First-principles data

r2SCAN gives silicon pyrophosphate [P6<sub>3</sub>/m] ((0001) biaxial strain, ε<sub>∥</sub> = +3%, ε<sub>⊥</sub> = 0) a calculated E<sub>g</sub> of 6.42 eV. PET-MAD-S 1.6+D3(BJ) (machine-learned potential) gives cubic cesium lead trichloride [Pm-3m] a heat of formation of -1.83 eV atom⁻¹. PBEsol gives scandium oxyorthosilicate [Cmc2<sub>1</sub>] a heat of formation of -3.23 eV atom⁻¹. r2SCAN gives zinc-blende cadmium sulphide (at a pressure of 1 GPa) an average electron effective mass of 0.14 mₑ. In experiments on CdS (phase not stated) at ambient pressure, the electron mass is 0.21 m_e (weighted average over directions). PBEsol predicts that a two-dimensional crystal of BiSbSe<sub>2</sub>Te (uniaxial Δa/a<sub>0</sub> = +4% at fixed transverse dimensions, with a the shortest lattice vector) has an E<sub>vac</sub> − E<sub>VBM</sub> of 5.69 eV. HSE06 gives S<sub>4</sub>SiSn [I-4] a calculated smallest valence-to-conduction band gap at the same k-point of 3.272 eV. r2SCAN gives Sn [Pm-3m] (remark: doubtful) a DOS within ~0.2 eV of E<sub>F</sub> of 0.549 states/eV per atom. LDA predicts that Al<sub>3</sub>GaO<sub>6</sub> [R3] has a volume per atom of 8.6 A^3/atom. PBE gives Sc4InN5 [R-3m] a direction-averaged hole mass m<sub>h</sub> (harmonic mean) of 0.397 mₑ. r2SCAN+SOC predicts that O<sub>6</sub>Si<sub>2</sub>Zr [C222] has a calculated smallest valence-to-conduction band gap at the same k-point of 5.822 eV. PBEsol gives pyrochlore cadmium pyroantimonate (+3% strain along the [001] axis, no transverse cell relaxation) a mean NN distance of 2.067 angstrom, a shortest Cd–neighbor distance in the first coordination shell of 2.258 angstrom and a first-shell Cd bond distance (max.) of 2.258 angstrom. PBE predicts that HoVB3C [Pbam] has a volume per atom of 9.6 A^3/atom. LAK gives BaHf<sub>2</sub>O<sub>6</sub>Sr [P4/mmm] (remark: doubtful: it includes the strain energy of another functional's geometry) a heat of formation of -3.73 eV atom⁻¹. PBE gives Bi<sub>2</sub>GaInO<sub>6</sub> [P-6m2] a calculated smallest valence-to-conduction band gap at the same k-point of 1.916 eV. PBE gives Cd<sub>4</sub>S<sub>3</sub>Se [P3m1] (-1% (0001) biaxial strain) an ε<sub>zz</sub> (z normal to the (0001) plane) of 0.866 %. PBEsol predicts that Ni<sub>3</sub>PdSi<sub>4</sub> [Pm] has a DOS within ~0.2 eV of E<sub>F</sub> of 0.260 states/eV per atom, a Voigt–Reuss–Hill shear modulus of 82.76 GPa and a Hill-averaged Young's modulus of 215.5 GPa.